DFT results

Compound; Symmetry; Case; Theory; Remark; Computed E_g [eV]; lab value
Sr3Al2Ge2; Immm; (100) biaxial strain, ε = -1.5%; DFT-r2SCAN; -; 0.00; -
CdHg3S2Te2; R3m; -1% uniaxial strain along [1-100]; DFT-HSE06; -; 0.00; -
Cs2MnF2I4; I4/mmm; -; DFT-PBEsol; -; 0.00; -
Pt3Tl7; Im-3m; -; DFT-r2SCAN; -; 0.00; -
TiSnPt2S8; C2/m; uniaxial ε_[001] = +1.6%, ε_⊥ = 0; DFT-PBEsol; -; 0.35; -
SmIr3B; Pm-3m; (001) biaxial strain, ε = +1.5%; DFT-r2SCAN; -; 0.00; -
Sr2Ir; I4/mcm; -; DFT-PBEsol; -; 0.00; -
Sr2AlNbO6; Fm-3m; -; r²SCANh; -; 4.34; -
C10H8Br2Cl2Sb2Pt; P-1; -; HSE03+SOC; -; 0.61; -
PtAu2AgIn2; R3m; at a pressure of 1.5 GPa; DFT-HSE06; -; 0.00; -
BaAuF5; P-1; -; DFT-PBEsol; -; 1.71; -
Y2CoPt; P4/mmm; on the lattice of Y2CoNi; DFT-HSE06; -; 0.00; -
Cu2CoI4; Fmm2; (001) biaxial strain, ε = +1.5%; DFT-HSE06; -; 2.40; -
Pb5SnSe6; P-3m1; +1% strain applied along the [0001] axis; SG4; -; 0.00; -
C9H7As3; P-1; -; HSE06+D3(BJ); -; 1.38; -
Cu4Al3; C2/m; -; HISS; -; 0.00; Cu4Al3 (monoclinic): band gap 0 eV (metallic, no gap)
V2MoO8; C2/m; -; DFT-HSE06; -; 0.78; -
AuSbAs; P2_13; -; r²SCAN+SOC; -; 0.00; -
Nb2ZrSeTe5; P3m1; +2.4% biaxial strain in the (0001) plane, other dimensions held; HSE06+D3(BJ); -; 0.00; -
K2AuCuSe2; C2/m; under biaxial strain of +1.5% in the (010) plane, other dimensions fixed; DFT-HSE06; -; 2.38; -
Hf4O4TeS3; Pmm2; -; rev-vdW-DF2; doubtful: the cells may differ in a second way, such as a distortion that only some of them made, so their differences needn't come from the stated change; 0.71; -
LaIr2AsSi; I4mm; -; DFT-HSE06; -; 0.00; -
ScNiGa; P-62m; -; PBEsol+DMFT; -; 0.00; -
Al2Te3; Imm2; -; PBE0; -; 2.47; Al2Te3 (phase not stated): band gap 2.4 eV